Computed values

Q: What does HSE06 on r2SCAN geometries give for an O atom (bonded to 2 Ga and 1 Zn; 2.82 Å from the defect) at an O vacancy holding one H (charge -1; as H on metal; the missing O was bonded to 1 Ga and 3 Zn; nearest metals Ga at 1.7 Å, Zn at 2.0 Å, Zn at 2.7 Å, Zn at 3.1 Å and Zn at 3.2 Å) in amorphous multicomponent oxide with In, Ga and Zn cations in a mole ratio of 1:3:6 (remark: such values missed their lab check; a learned potential made the glass; it may ionize in a larger cell; metals trap two of the electrons, and in HSE06 such forms are almost never as stable as charge +1)?
A: The oxygen-17 quadrupolar coupling C_Q is 5.92 MHz.

Task: estimate the HSE06 on r2SCAN geometries result for an O atom (bonded to 1 In, 1 Ga and 1 Zn; 3.20 Å from the defect) at interstitial H (charge +1; as a hydroxyl; nearest metals Ga at 2.3 Å, Ga at 2.6 Å, In at 2.8 Å, In at 3.1 Å and In at 3.1 Å) in amorphous InGaZnO4 cooled from the melt at 3 K/ps (remark: such values missed their lab check; a learned potential made the glass).
Answer: oxygen-17 quadrupolar coupling C_Q 4.83 MHz

Q: What does HSE06 on r2SCAN geometries give for an O atom (bonded to 1 Ga and 3 Zn at 1.83 to 2.07 Å) in gallium zinc oxide (amorphous, 1 Ga per 1 Zn) (defect-free, quenched sample 1) (remark: such values missed their lab check; a learned potential made the glass)?
A: The oxygen-17 quadrupolar coupling C_Q is 2.82 MHz.

Q: What does HSE06 on r2SCAN geometries give for an O atom (bonded to 2 In and 2 Zn at 2.02 to 2.25 Å) in amorphous multicomponent oxide with In, Ga and Zn cations in a mole ratio of 3:1:2 (defect-free, quenched sample 6) (remark: such values missed their lab check; a learned potential made the glass)?
A: The oxygen-17 quadrupolar coupling C_Q is -3.05 MHz.

Q: What does HSE06 on r2SCAN geometries give for an O atom (bonded to 1 Ga and 2 Zn at 1.83 to 1.95 Å) in amorphous In-Ga-Zn oxide (In:Ga:Zn = 1:3:2) (defect-free, quenched sample 5) (remark: such values missed their lab check; a learned potential made the glass)?
A: The oxygen-17 quadrupolar coupling C_Q is 5.38 MHz.

Task: estimate the LAK on r2SCAN geometries result for an O atom (of a hydroxyl; neighbours Zn at 1.95 Å (which has 4 O), Zn at 1.99 Å (4 O), Zn at 2.04 Å (4 O); H at 1.030 Å; 1.03 Å from the defect) at interstitial H (charge +1; as a hydroxyl; nearest metals Zn at 2.4 Å, Zn at 2.6 Å, Zn at 2.6 Å, Zn at 2.6 Å and Zn at 2.7 Å) in amorphous In-Zn oxide (In:Zn = 1:2) (remark: such values missed their lab check; a learned potential made the glass; the structure isn't a minimum in HSE06).
Answer: oxygen-17 quadrupolar coupling C_Q -3.09 MHz and η (EFG) 0.22

Q: What does HSE06 on r2SCAN geometries give for an O atom (bonded to 3 Ga; to 4 Ga without the defect; 1.96 Å from the defect) at an O vacancy (charge +2; the missing O was bonded to 3 Ga; nearest metals Ga at 1.9 Å, Ga at 2.1 Å, Ga at 2.3 Å, Ga at 3.0 Å and Ga at 3.1 Å) in a-Ga2O3 (remark: such values missed their lab check; a learned potential made the glass; includes a lasting rearrangement of the glass)?
A: The oxygen-17 quadrupolar coupling C_Q is 5.71 MHz.

Q: What does LAK on r2SCAN geometries give for an O atom (bonded to 2 In and 1 Ga at 1.81 to 2.45 Å) in amorphous multicomponent oxide with In, Ga and Zn cations in a mole ratio of 2:2:1 (defect-free, quenched sample 6) (remark: such values missed their lab check; a learned potential made the glass)?
A: The oxygen-17 quadrupolar coupling C_Q is 4.24 MHz.

Task: estimate the LAK on r2SCAN geometries result for an O atom (bonded to 3 In and 1 Ga; 3.41 Å from the defect) at an O vacancy holding two H (charge +2; as one H on metal and a hydroxyl; the missing O was bonded to 2 In and 2 Zn; nearest metals In at 2.0 Å, Zn at 2.2 Å, In at 2.4 Å, Zn at 2.7 Å and Zn at 3.1 Å) in amorphous multicomponent oxide with In, Ga and Zn cations in a mole ratio of 3:1:1 (remark: such values missed their lab check; a learned potential made the glass).
Answer: oxygen-17 quadrupolar coupling C_Q -1.57 MHz

Task: estimate the LAK on r2SCAN geometries result for an O atom (bonded to 2 In and 1 Ga; to 2 In and 2 Ga without the defect; 3.03 Å from the defect) at an O vacancy holding one H (charge +1; as H on metal; the missing O was bonded to 1 In, 1 Ga and 1 Zn; nearest metals Ga at 2.0 Å, Zn at 2.0 Å, In at 2.2 Å, In at 3.2 Å and In at 3.3 Å) in amorphous multicomponent oxide with In, Ga and Zn cations in a mole ratio of 4:2:3 (remark: such values missed their lab check; a learned potential made the glass; includes a lasting rearrangement of the glass).
Answer: oxygen-17 quadrupolar coupling C_Q 4.35 MHz

Q: What does r²SCAN give for an O atom (bonded to 3 In; 2.86 Å from the defect) at an O vacancy (charge 0; the missing O was bonded to 1 In and 2 Zn; nearest metals In at 1.7 Å, Zn at 1.7 Å, Zn at 2.6 Å, In at 3.5 Å and In at 3.6 Å) in indium zinc oxide (amorphous, 5 In per 1 Zn) (remark: such values missed their lab check; a learned potential made the glass)?
A: The oxygen-17 quadrupolar coupling C_Q is 5.14 MHz and the η (EFG) is 0.32.

Q: What does r²SCAN give for an O atom (bonded to 3 In and 1 Ga; 3.28 Å from the defect) at an O vacancy (charge 0; the missing O was bonded to 3 In; nearest metals In at 1.8 Å, In at 1.8 Å, In at 3.0 Å, In at 3.2 Å and In at 3.5 Å) in amorphous multicomponent oxide with In, Ga and Zn cations in a mole ratio of 10:1:1 (remark: such values missed their lab check; a learned potential made the glass)?
A: The oxygen-17 quadrupolar coupling C_Q is -0.70 MHz and the η (EFG) is 0.40.

Task: estimate the r²SCAN result for an O atom (bonded to 1 In and 2 Ga; 2.81 Å from the defect) at interstitial H (charge -1; as H on metal; nearest metals Zn at 1.6 Å, Zn at 1.7 Å, Zn at 2.9 Å, Ga at 3.2 Å and In at 3.5 Å) in amorphous multicomponent oxide with In, Ga and Zn cations in a mole ratio of 1:1:4 (remark: such values missed their lab check; a learned potential made the glass; usually not the lowest form at this charge; includes a lasting rearrangement of the glass).
Answer: oxygen-17 quadrupolar coupling C_Q 4.83 MHz and η (EFG) 0.62

Task: estimate the r²SCAN result for an O atom (bonded to 2 Ga and 1 Zn at 1.85 to 1.97 Å) in amorphous In-Ga-Zn oxide (In:Ga:Zn = 3:2:1) (defect-free, quenched sample 1) (remark: such values missed their lab check; a learned potential made the glass).
Answer: oxygen-17 quadrupolar coupling C_Q 3.70 MHz and η (EFG) 0.29

Task: estimate the LAK on r2SCAN geometries result for an O atom (bonded to 2 In and 2 Zn at 1.95 to 2.42 Å) in amorphous In-Ga-Zn oxide (In:Ga:Zn = 5:1:6) (defect-free, quenched sample 3) (remark: such values missed their lab check; a learned potential made the glass).
Answer: oxygen-17 quadrupolar coupling C_Q 2.50 MHz

Q: What does r2SCAN with semicore states give for an O atom (bonded to 3 In at 2.03 to 2.13 Å) (the highest in coupling of 3 such) in a-In2O3 (defect-free, quenched sample 4) (remark: such values missed their lab check; a learned potential made the glass)?
A: The oxygen-17 quadrupolar coupling C_Q is 5.96 MHz.

Q: What does HSE06 on r2SCAN geometries give for an O atom (bonded to 1 In, 1 Ga and 1 Zn; 3.58 Å from the defect) at interstitial H (charge -1; as a hydroxyl; nearest metals Zn at 2.4 Å, Ga at 2.5 Å, Zn at 2.6 Å, Ga at 2.7 Å and Zn at 2.7 Å) in amorphous multicomponent oxide with In, Ga and Zn cations in a mole ratio of 1:2:1 (remark: such values missed their lab check; a learned potential made the glass; it may ionize in a larger cell; metals trap two of the electrons, and in HSE06 such forms are almost never as stable as charge +1)?
A: The oxygen-17 quadrupolar coupling C_Q is 6.17 MHz.

Q: What does HSE06 on r2SCAN geometries give for an O atom (bonded to 2 In and 1 Zn at 1.97 to 2.07 Å) in amorphous multicomponent oxide with In, Ga and Zn cations in a mole ratio of 5:1:3 (defect-free, quenched sample 4) (remark: such values missed their lab check; a learned potential made the glass)?
A: The oxygen-17 quadrupolar coupling C_Q is 5.28 MHz.

Task: estimate the LAK on r2SCAN geometries result for an O atom (bonded to 1 In and 2 Ga at 1.86 to 2.21 Å) in amorphous multicomponent oxide with In, Ga and Zn cations in a mole ratio of 2:3:1 (defect-free, quenched sample 1) (remark: such values missed their lab check; a learned potential made the glass).
Answer: oxygen-17 quadrupolar coupling C_Q 4.69 MHz

Q: What does HSE06 on r2SCAN geometries give for an O atom (bonded to 2 In and 1 Ga; 2.85 Å from the defect) at an O vacancy (charge +2; the missing O was bonded to 2 In and 1 Ga; nearest metals In at 2.1 Å, In at 2.7 Å, Ga at 3.0 Å, Ga at 3.1 Å and Ga at 3.2 Å) in indium gallium oxide (amorphous, 1 In per 1 Ga) (remark: such values missed their lab check; a learned potential made the glass; includes a lasting rearrangement of the glass)?
A: The oxygen-17 quadrupolar coupling C_Q is 6.16 MHz.